Calculated properties

| crystal | space group | method | remark | result |
|---|---|---|---|---|
| A15 Mo | - | AM05 | - | near-Fermi-level density of states (DOS, window half-width ≈ 0.2 eV) 0.626 states/eV per atom |
| Y4H11F | Cm | PET-MAD-S 1.6 (machine-learned potential) | without LO-TO splitting | ω_max(Γ) 1467 cm-1 |
| Ni2Ru4Lu5Y | I4/mmm | r2SCAN | - | near-Fermi-level density of states (DOS, window half-width ≈ 0.4 eV) 0.494 states/eV per atom |
| AlRbS2 | Ama2 | HSE06 | - | onset energy of strong light absorption (abs. coeff. 10/μm) 5.465 eV; reflectivity at 589 nm 8.462 %; refractive index at 589 nm 1.820; optical extinction coefficient at a wavelength of 589 nm 0.000; refractive index at 193 nm 2.569; optical extinction coefficient at a wavelength of 193 nm 0.416 |